At the revPBE level, AlTaO4 (P-4m2) (remark: doubtful: it includes the strain energy of another functional's geometry) shows a ΔH_f of -2.48 eV atom⁻¹. According to GGA-PBEsol, Li3Ag3Cl5Br (P3m1) has a ΔH_f of -1.13 eV atom⁻¹.